* an O vacancy near the interface of Al2O3 on Si(001), 2.8 Å into the amorphous Al2O3 from interface 1, the upper (001) face of Si against Al2O3, total charge 0, reaction: the O vacancy + H2 → 2 H on its cations: r2SCAN+rVV10 (remark: one path at one site in one model; not checked against measurements) energy of the initial state relative to the neutral site alone and H2 in the gas 0.17 eV, energy of the transition state relative to the neutral site alone and H2 in the gas 0.87 eV, energy of the final state relative to the neutral site alone and H2 in the gas -0.98 eV
* vacant O site near the junction of SiO2 with the (110) surface of Si, 5.0 Å into the amorphous SiO2 from interface 1, total charge 0, reaction: Si-Si + H2 → Si-H + H-Si: RPBE (remark: one path at one site in one model; not checked against measurements) energy of the initial state relative to the neutral site alone and H2 in the gas 0.38 eV, energy of the transition state relative to the neutral site alone and H2 in the gas 2.37 eV, energy of the final state relative to the neutral site alone and H2 in the gas 0.04 eV
* O vacancy near the interface of the (001) face of monoclinic ZrO2 on amorphous SiO2, 0.2 Å into the monoclinic ZrO2 from interface 1, total charge 0, reaction: the O vacancy + H2 → 2 H on its cations: r2SCAN+rVV10 (remark: one path at one site in one model; not checked against measurements) energy of the initial state relative to the neutral site alone and H2 in the gas -0.12 eV, energy of the transition state relative to the neutral site alone and H2 in the gas 0.51 eV, energy of the final state relative to the neutral site alone and H2 in the gas -1.07 eV
* a regular La-O bond near the interface of amorphous La2O3 on amorphous HfO2, 0.9 Å into the amorphous HfO2 from interface 1, total charge 0, reaction: La-O + H2 → La-H + H-O: r2SCAN (remark: one path at one site in one model; the H2 is bound to the site; not checked against measurements) energy of the initial state relative to the neutral site alone and H2 in the gas 1.19 eV, energy of the transition state relative to the neutral site alone and H2 in the gas 1.65 eV, energy of the final state relative to the neutral site alone and H2 in the gas 1.36 eV
* regular C-O bond near the interface of SiO2 on 4H-SiC(1-100), 0.4 Å into the amorphous SiO2 from interface 1, total charge 0, reaction: C-O + H2 → C-H + H-O: r2SCAN (remark: one path at one site in one model; may include a change elsewhere in the stack; not checked against measurements) energy of the initial state relative to the neutral site alone and H2 in the gas 0.31 eV, energy of the transition state relative to the neutral site alone and H2 in the gas 2.70 eV, energy of the final state relative to the neutral site alone and H2 in the gas -1.28 eV
* an O vacancy near the interface of amorphous Hf0.5Zr0.5O2 on amorphous SiO2, 0.3 Å into the amorphous Hf0.5Zr0.5O2 from interface 1, total charge 0, reaction: the O vacancy + H2 → 2 H on its cations: r2SCAN (remark: one path at one site in one model; the H2 is bound to the site; the reactants have a lower arrangement; not checked against measurements) energy of the initial state relative to the neutral site alone and H2 in the gas 0.43 eV
* O vacancy near the interface of amorphous SiO2 on monolayer MoS2, 4.5 Å into the amorphous SiO2 from interface 1, total charge 0, reaction: Si-Si + H2 → Si-H + H-Si: RPBE (remark: one path at one site in one model; may include a change elsewhere in the stack; not checked against measurements) energy of the initial state relative to the neutral site alone and H2 in the gas 0.09 eV, energy of the transition state relative to the neutral site alone and H2 in the gas 2.89 eV, energy of the final state relative to the neutral site alone and H2 in the gas 0.08 eV
* normal Ga–O bond near the Al2O3/Al0.25Ga0.75N interface on the (0001) face, 0.1 Å into the amorphous Al2O3 from interface 1, the Ga face, (0001), of Al0.25Ga0.75N against Al2O3, total charge 0, reaction: Ga-O + H2 → Ga-H + H-O: r2SCAN+rVV10 (remark: one path at one site in one model; not checked against measurements) energy of the initial state relative to the neutral site alone and H2 in the gas 1.64 eV, energy of the transition state relative to the neutral site alone and H2 in the gas 2.67 eV, energy of the final state relative to the neutral site alone and H2 in the gas 2.20 eV
* an O vacancy near the interface of amorphous HfO2 on amorphous SiO2 (model 2), 1.0 Å into the amorphous HfO2 from interface 1, total charge 0, reaction: the O vacancy + H2 → 2 H on its cations: HISS (remark: one path at one site in one model; the H2 is bound to the site; not checked against measurements) energy of the initial state relative to the neutral site alone and H2 in the gas 0.54 eV, energy of the transition state relative to the neutral site alone and H2 in the gas 0.66 eV, energy of the final state relative to the neutral site alone and H2 in the gas -0.80 eV
* regular As-As bond near the Al2O3/As-terminated GaAs(001) interface, 1.5 Å into the GaAs from interface 2, the lower As-terminated (001) face of GaAs against Al2O3, total charge 0, reaction: among the atoms of As-As + H2, a step that breaks As-As, As-H, As-H, O-Al and Al-H and forms As-H, As-H and As-H: HSE06 (remark: one path at one site in one model; an end point may not be fully relaxed; not checked against measurements) energy of the initial state relative to the neutral site alone and H2 in the gas 0.16 eV, energy of the final state relative to the neutral site alone and H2 in the gas -0.14 eV
* near-interfacial V_O center in the SiO2 (amorphous)/β-Ga2O3(-201) stack, 5.1 Å into the amorphous SiO2 from interface 1, total charge 0, reaction: Si-Si + H2 → Si-H + H-Si: HSE06 (remark: one path at one site in one model; the reactants have a lower arrangement; not checked against measurements) energy of the initial state relative to the neutral site alone and H2 in the gas 0.55 eV